{"compound": "IrRu₅", "space_group": "Cmmm", "system": "-3% biaxial strain in the (001) plane", "method": "DFT (PBEsol)", "average DOS within approximately ±0.2 eV of the Fermi level [states/eV per atom]": 0.936, "energy relative to the unstrained structure [meV/atom]": 49.45, "average of the two in-plane principal stresses (tension taken as positive) [GPa]": -20.02}
{"compound": "Ba2HfOS3", "space_group": "Immm", "system": "-0.5% biaxial strain in the (001) plane", "method": "SCAN0", "calculated electronic band gap [eV]": 3.48}